Calculations on SnS2 (Pbca) with r²SCAN yield a computed minimum vertical band gap of 0.606 eV. Experiment gives SnS2 (CdI2 type (C6), P-3m1) a smallest direct gap of 2.88 eV (direct transition, optical absorption).
With HSE06, we obtain for NaLuO₂ (P6₃/mmc) a computed minimum vertical band gap of 5.212 eV.
With M05-2X, we obtain for magnesium cyanamide (R-3m) a computed minimum vertical band gap of 8.342 eV.
Calculations on cubic copper(I) nitride ((110) plane strained biaxially by +2.4%, remaining dimensions unchanged) with HSE06 yield a computed minimum vertical band gap of 1.824 eV, an E(ε) − E(0) of 12.10 meV atom⁻¹ and a ⟨σ∥⟩ (tension positive) of 5.485 GPa. Experimentally, Cu3N (Pm-3m) has a smallest direct gap of 1.77 eV (direct Tauc gap, N-rich film sputtered in N2+Ar at 3.5 Pa, surface oxidised, transmission).
Calculations on LaScS₃ (Cmcm) (keeping the LaYS₃ lattice) with HSE06 yield a computed minimum vertical band gap of 1.990 eV.
With DD-r²SCANH+SOC, we obtain for Cs₄RbCuO₂Te (P4/mmm) (keeping the Cs₄RbCuO₂Se lattice) a computed minimum vertical band gap of 3.146 eV.
With AM05, we obtain for LiCa2AsO (P4/mmm) (on the lattice of LiCa2PO) a computed minimum vertical band gap of 0.189 eV.
Calculations on InGaAl₂Sb₄ (Amm2) with HSE06 yield a computed minimum vertical band gap of 0.831 eV.